Relaxed structures from a DFT study of Mg on Ti's site next to a vacancy of O in SrTiO3 (I4/mcm); on the O site with 2 Ti at 1.96 Å and 4 Sr at 2.76 Å

They can include metastable forms, forms that only their symmetry keeps from distorting, and reference structures, such as a clean host or a free molecule. Many lattices were held, and may come from another functional. Learned potentials proposed many of the starting structures, and made any amorphous part.

A supercell with the defect (1 Mg, 77 O, 26 Sr and 25 Ti atoms), relaxed in r2SCAN:
129
Lattice="11.0356 -5.5178 0 8.2767 8.2767 3.913 -2.7588 2.759 11.7386" pbc="T T T"
O 8.152 -2.689 1.926
Sr 11.058 -2.671 1.948
Sr 2.861 0.026 1.949
O 5.604 0.028 1.923
Sr 8.28 -0.004 1.945
O 11.087 0.041 1.922
O 2.784 2.812 1.934
Sr 5.517 2.776 1.95
O 9.715 -4.17 3.658
O 1.355 1.317 3.718
O 4.127 -1.36 3.82
O 9.652 -1.366 3.816
O 12.407 4.107 3.798
O 9.64 4.151 3.829
O 15.158 4.159 3.833
Ti 8.281 -2.761 3.901
O 12.391 -1.409 3.908
Ti 5.528 0.002 3.929
Ti 11.034 0.01 3.922
O 4.153 1.385 3.856
O 6.923 1.354 3.937
O 9.675 1.391 3.883
O 12.435 1.358 3.919
O 15.181 1.388 3.926
Ti 2.792 2.793 3.897
Ti 8.268 2.762 3.905
Ti 13.759 2.789 3.912
O 4.108 4.139 3.853
O 6.877 4.104 3.852
Ti 5.553 5.585 3.945
O 6.885 -1.4 3.957
Ti 10.984 5.569 3.978
O 6.9 6.86 4.087
O 9.694 6.903 4.107
O 8.404 -2.795 5.781
O 5.449 0.009 5.842
O 11.007 -0.012 5.836
O 2.772 2.721 5.83
O 8.31 2.797 5.84
O 13.775 2.83 5.843
Sr 11.048 -2.71 5.89
Sr 2.804 0.026 5.907
Sr 8.282 0 5.86
Sr 13.795 0.006 5.856
Sr 11.033 2.747 5.869
Sr 5.511 2.759 5.862
Sr 16.46 2.771 5.855
O 5.448 5.397 5.855
Sr 8.266 5.432 5.857
O 11.111 5.364 5.856
Sr 13.794 5.522 5.869
O 9.609 6.92 7.549
O 6.925 6.947 7.557
O 6.937 -1.353 7.695
O 1.359 1.4 7.748
Ti 8.268 -2.772 7.825
O 9.692 -1.389 7.802
Ti 5.532 -0.007 7.842
Ti 11.028 -0.005 7.835
O 6.887 1.404 7.753
O 9.65 1.372 7.804
O 12.401 1.402 7.765
O 15.167 1.369 7.758
Ti 2.755 2.761 7.844
Ti 8.273 2.753 7.835
Ti 13.78 2.761 7.844
O 15.201 4.116 7.826
O 1.408 4.168 7.767
O 6.924 4.165 7.821
Ti 5.517 5.527 7.807
Ti 11.03 5.525 7.825
O 4.134 1.366 7.854
O 4.16 4.123 7.873
O 9.672 4.139 7.851
O 12.432 4.167 7.902
Ti 8.284 8.273 7.954
O 8.25 -2.785 9.676
O 2.67 2.746 9.748
O 13.818 2.691 9.75
O 5.601 5.64 9.73
O 10.978 5.671 9.73
O 8.276 8.22 9.734
Sr 2.767 0.009 9.813
O 5.637 -0.039 9.758
Sr 8.295 -0.014 9.8
O 11.053 -0.003 9.76
Sr 5.531 2.746 9.782
O 8.256 2.725 9.752
Sr 11.033 2.745 9.79
Sr -0.011 2.784 9.815
Sr 2.745 5.515 9.788
Sr 8.272 5.475 9.81
Sr 13.79 5.525 9.778
Sr 5.467 8.288 9.806
Mg 8.275 -2.763 11.61
O 4.162 1.424 11.631
O 12.402 4.148 11.627
O 4.144 4.178 11.61
O 9.645 4.18 11.643
O 15.162 4.173 11.616
O 9.689 1.423 11.699
O 12.457 1.396 11.739
Ti 2.794 2.737 11.735
Ti 8.286 2.757 11.741
Ti 13.773 2.752 11.742
O 1.391 4.147 11.734
O 6.897 4.14 11.687
Ti 5.521 5.524 11.737
O 4.182 6.94 11.748
O 6.897 9.633 11.665
O 9.666 -1.342 11.819
Ti 5.573 -0.051 11.772
Ti 11.007 -0.048 11.767
O 1.412 1.364 11.777
O 6.923 1.383 11.753
Ti 11.026 5.529 11.75
O 6.94 6.895 11.776
O 9.679 6.947 11.788
O 12.445 6.891 11.753
Ti 8.269 8.297 11.84
O 6.878 -1.374 11.914
Sr 11.055 2.765 13.702
O 13.828 2.858 13.673
O 11.056 5.446 13.652
O 5.501 5.465 13.658
Sr 8.268 5.517 13.708
Sr 13.79 5.521 13.704
Sr 5.493 8.284 13.707
O 8.253 8.399 13.7
